First-principles data

Ba3VO5 (P4/mmm) was studied in r²SCAN, with faces that a learned potential relaxed and DFT didn't, where its E_f (5 nm NP, from slabs relaxed by MLIP, not DFT) equals -2.809 eV/atom.
Within r2SCAN meta-GGA, Li_i in Li2GeO3 (C2/c) is found to have an E_bind (single Li interstitial) of -2.00 eV, a voltage for inserting one lithium atom of -2.00 V, a volume occupied by a single inserted Li atom of 19.3 Å^3 and a difference in total cell magnetic moment (with minus without one interstitial Li atom) of 1 μ_B.
Within r²SCAN+U, Mo9Al10FeO30 (P1) is found to have a volume per atom of 11.9 Å³/atom.
Within r2SCAN meta-GGA, the (10-10) facet of 2H-AlAuO2 (P63/mmc) is found to have a surface formation energy of 1.06 J/m^2.